Calculated properties

rev-vdW-DF2 on r2SCAN+rVV10 geometries gives one Fe atom on substrate-free graphene with a hexagonal six-atom vacancy whose 6 undercoordinated edge atoms are exchanged for O (remark: the same calculation in r2SCAN+rVV10 missed its lab check) an E$_{b}$ at the lowest-energy site, relative to the free atom (positive = bound) of 1.08 eV and an energy change from an adatom on the pristine sheet to the most stable site of -0.53 eV.
RPBE predicts that CrB-type yttrium monosilicide (remark: not checked against measurements) has an areal ballistic conductance for transport normal to the (001) plane of 0.689 ×10¹⁵ S/m², an areal ballistic conductance for transport normal to the (100) plane of 0.192 ×10¹⁵ S/m², an areal ballistic conductance for transport normal to the (010) plane of 0.283 ×10¹⁵ S/m², an areal ballistic conductance for transport normal to the (110) plane of 0.210 ×10¹⁵ S/m², an areal ballistic conductance for transport normal to the (101) plane of 0.532 ×10¹⁵ S/m² and an areal ballistic conductance for transport normal to the (011) plane of 0.653 ×10¹⁵ S/m².
CCSD(T)//ωB97X-D3(BJ) gives the gas-phase dissociative electron attachment e⁻ + Al(GeH3)Cl2 → AlCl2⁻ + GeH3 (remark: not checked against measurements) a 0 K thermochemical limit for the reaction of 0.64 eV.
GGA-PBEsol gives pseudomorphic Pt on bare TiN(100) (remark: the same calculation in r2SCAN+rVV10 missed its lab check on wetting) an energy cost per film atom of growing monolayer 1 from strain-free bulk metal (negative when wetting is favoured) of 1.11 eV, an energy per atom to add ML 2, referenced to strain-free bulk metal of 0.00 eV, an energy per atom to add ML 3, referenced to strain-free bulk metal of 0.15 eV and an areal energy cost of depositing the first monolayer from the bulk metal (negative if favorable) of 1.99 J/m^2.
RPBE//r2SCAN+rVV10 gives the reaction Ru(C6H6)(chd) → Ru(chd)* + C6H6* (Ru(C6H6)(chd) = (benzene)(1,3-cyclohexadiene)ruthenium) on clean ruthenium (0001) surface (1.01 nm² cell) (remark: not checked against measurements) a reaction energy from the separated reactants to the adsorbed products of -0.67 eV.
r²SCAN predicts that t-phase (P42/nmc) Hf$_{0.5}$Zr$_{0.5}$O$_{2}$ with Al and Sc dopants on 3.12% and 3.12% of the cation sites and compensating vacancies on 1.56% of the O sublattice (stress-free, one quasi-random Hf15Zr15AlScO63 cell) (remark: not checked against measurements; the tetragonal cell is distorted, and is tetragonal only on average) has a mean high-frequency relative permittivity of 4.81.
ωB97M-V//ωB97X-D3(BJ) predicts that gaseous SiHBr (name: bromosilylene) (remark: not checked against measurements) has a vertical electron affinity (VEA) of 1.01 eV, an adiabatic electron affinity EA_ad of 1.19 eV and an anion VDE of 1.33 eV.
HSE predicts that Bi substituting for Si in beta-silicon nitride (net spin 0 μB at charge +1 and 1 μB at charge 0) (remark: one charge is never the lowest (negative U); such values missed their lab check) has a relaxation energy in charge state +1, from the equilibrium geometry of charge state 0 of 0.86 eV, a Huang–Rhys factor S for relaxation in charge state +1 from the geometry of charge state 0 of 12, an effective phonon energy ħΩ in charge state +1, along the +1/0 configuration coordinate of 60 meV, a relaxation energy in charge state 0, from the equilibrium geometry of charge state +1 of 0.90 eV, a Huang–Rhys factor S for relaxation in charge state 0 from the geometry of charge state +1 of 14 and an effective phonon energy ħΩ in charge state 0, along the +1/0 configuration coordinate of 58 meV.
r²SCAN predicts that silicon (Fd$\bar{3}$m) (under a constant hydrostatic tension of 2 GPa, in shear on (111) along [11-2], other stresses relaxed, stress and strain counted from the hydrostatic state) has a relative volume change at 42% shear strain of -6.6 % and a relative volume change at 45.5% shear strain of -7.6 %.
harmonic transition-state theory on RPBE//rev-vdW-DF2 predicts that the reaction CCN* → CN* + C* on Al/Rh-terminated RhAl(110) (remark: the surface itself rearranges; a lower path, on which other bonds change too, may exist) has a log10 of the forward rate constant in s⁻¹ at 200 °C of -6.6, a log10 of the forward rate constant in s⁻¹ at 300 °C of -3.2, a log10 of the forward rate constant in s⁻¹ at 400 °C of -0.8 and a log10(k$_{rev}$/s⁻¹) at 300 °C, per site at unit coverages of 3.2.
GGA-PBEsol predicts that Se substituting for O in alpha-aluminum oxide (R$\bar{3}$c) (neutral) has an on-site IFC of Se (softest axis) of 12.0 eV/Å², an intermediate principal value of the onsite force-constant tensor Φ$_{ii}$ of the selenium atom of 29.8 eV/Å² and a maximum principal value of the onsite force-constant tensor Φ$_{ii}$ of the selenium atom of 41.3 eV/Å².
LDA on r2SCAN+rVV10 geometries gives an MFM capacitor at V = 0 (film: Pca21 ZrO$_{2}$ (111), both electrodes: WN (0001) with W termination) (6 cation planes thick, NiAs-type WN strained to fit the film, abrupt single-domain model, polarization counted from cubic fluorite) (remark: the same calculation in HSE06 missed its lab check) an electron Schottky barrier height with polarization pointing away from the interface of 0.96 eV, an electron injection barrier at the electrode to which the polarization points of 1.50 eV, a hole barrier height for polarization directed away from the interface of 2.81 eV and a hole Schottky barrier height with polarization pointing toward the interface of 2.27 eV.
ωB97X-D3(BJ) gives gaseous Cp⁺ (triplet, cation of: cyclopentadienyl radical) a partial charge per CH group (Hirshfeld) of 0.20 e and a Hirshfeld spin population per CH group of 0.40.
harmonic transition-state theory on RPBE//rev-vdW-DF2 predicts that HCOOH* → HCOO* + H* on Rh(111) already carrying 4.0 × 10¹⁴ CH$_{3}$C/cm² (1.01 nm² cell) (remark: any barrier to entering the layer is left out) has a log₁₀ of the reaction probability per gas-surface collision at 300 °C, without blocking by the layer of -5.6.
ωB97M-V//PBE0-D3(BJ) predicts that the gas-phase reaction NbFCl4 → NbCl4 + F (remark: not checked against measurements) has a bond dissociation enthalpy at 298 K of 429.5 kJ mol⁻¹, a Gibbs energy change on reaction at 298 K and 1 bar of 386 kJ mol⁻¹, a Gibbs energy change on reaction at 500 K and 1 bar of 357 kJ mol⁻¹ and a Gibbs energy change on reaction at 700 K and 1 bar of 328 kJ mol⁻¹.
rev-vdW-DF2 with HSE06 band edges predicts that Pd substituting for B in h-boron nitride (P6$_{3}$/mmc) (with the pure elements as reservoirs) (remark: not converged with the cell's size; not checked against measurements) has a defect formation energy at mid-gap of 8.49 eV and a most stable charge state with the Fermi level at midgap of 0.00 e.
harmonic transition-state theory on RPBE//rev-vdW-DF2 gives CH$_{3}$CHC(O)CHCHCHC* dissociation to CH$_{3}$CHC(O)CCHCHC* + H* at the (111) surface of iridium a log10 of the forward rate constant in s⁻¹ at 200 °C of 7.7, a log10 of the forward rate constant in s⁻¹ at 300 °C of 8.7, a log10 of the forward rate constant in s⁻¹ at 400 °C of 9.4 and a log10(k$_{rev}$/s⁻¹) at 300 °C, per site at unit coverages of 8.3.
rev-vdW-DF2//r2SCAN+rVV10 predicts that the reaction OH* + triazole → C2H2N3* + H2O (triazole = 1,2,4-triazole) on amorphous HfO$_{2}$ surface bearing 6.7 OH groups per nm² (1.19 nm² cell) (remark: not checked against measurements; one patch of a glass that a learned potential made) has a reaction energy from the separated reactants to the adsorbed products of -0.70 eV, a reaction energy including product desorption, relative to the separated reactants of -0.06 eV and an energy of desorption of the volatile product of 0.64 eV.
scalar-relativistic LDA predicts that a two-atom system of uncharged N and Ni in free space (lowest electronic state found, relative to the separate atoms) (remark: not checked against measurements) has a two-body interaction energy at 0.125 Å separation of 9493.7 eV, a two-body interaction energy at 0.15 Å separation of 6868.7 eV, a two-body interaction energy at 0.2 Å separation of 3891.2 eV, a two-body interaction energy at 0.25 Å separation of 2396.3 eV, a two-body interaction energy at 0.3 Å separation of 1582.6 eV and a two-body interaction energy at 0.35 Å separation of 1100.3 eV.
r²SCAN predicts that interfacial Ti at coincident Ru(0001)/low-quartz SiO$_{2}$(0001) (O-terminated) (one solute atom per 0.82 nm², matched at 13:4 surface cells, rotated by 13.9°, SiO2 strained by -0.9% and -0.9%) (remark: not checked against measurements; an idealized interface, with no sites tried inside the SiO2; a lower, rearranged form isn't counted) has a minimum segregation energy over all sites, relative to a substitutional site in bulk Ru (negative if bound) of -2.54 eV.
rev-vdW-DF2 gives H$_{2}$O on Si-terminated h-MoSi$_{2}$(10$\bar{1}$1) (remark: this method missed its lab check on binding energies) a harmonic Gibbs free energy of adsorption at 10 Pa and 200 °C of 0.71 eV, a harmonic Gibbs free energy of adsorption at 10 Pa and 300 °C of 0.93 eV and a harmonic Gibbs free energy of adsorption at 10 Pa and 400 °C of 1.15 eV.
r²SCAN gives one N atom replacing one O atom in amorphous In-Ga-Zn oxide (In:Ga:Zn atomic ratio 2:1:3) (at an O site originally bonded to Ga at 1.87 Å, Zn at 1.97 Å, Zn at 2.02 Å, Zn at 2.20 Å) (remark: a learned potential made the glass; not checked against measurements, and a related check on crystals missed; a single hole may be bound too weakly; one site in one model) a transition level ε(+/0) measured down from the CBM of 0.78 eV, a transition level ε(0/-) measured down from the CBM of 0.36 eV, a transition level ε(+/0) measured from the VBM of 0.35 eV and a transition level ε(0/-) measured from the VBM of 0.78 eV.
r2SCAN+rVV10//rev-vdW-DF2 gives Al(C2H5)Cl2* → AlCl2* + C2H5* on Al-terminated RuAl(100) (remark: the same calculation in rev-vdW-DF2 missed its lab check) an intrinsic activation energy of the surface step, from the adsorbed reactant of 1.28 eV and a TS energy vs. gas-phase reactant of -1.10 eV.
GGA-PBEsol predicts that the Si vacancy on Ni-terminated δ-Ni2Si(100) (ideal cut, lowest-energy termination) (remark: not checked against measurements; its lowest form is Ni vacancy plus Ni on Si's site) has an effective energy of formation at 300 °C with respect to the bulk stoichiometric crystal of 1.52 eV.